With PBEsol, we obtain for an isolated sheet of WMoO6 (Pmc2_1) (layer number N = 1) (remark: doubtful) a CBM depth below vacuum of 7.8 eV.